1. Zn5S4Te (I-4m2): PBEsol directionally averaged hole effective mass (harmonic mean) 0.447 m_e
2. HgZnTe2(11-20) (R3m), 9.1 Å thin film: revPBE ionization energy 5.07 eV
3. GaSBr, sheet: HSE06 calculated largest gap near E_F 2.369 eV, calculated electronic gap between occupied and empty levels 2.369 eV
4. NbCoSn (I-4m2), neutral point defect V(Co), 24-atom simulation cell, -1.5% equibiaxial strain parallel to (001): PBEsol average outward displacement of the defect's nearest neighbors -0.049 Å, maximum displacement of a host atom from its unrelaxed position 0.071 Å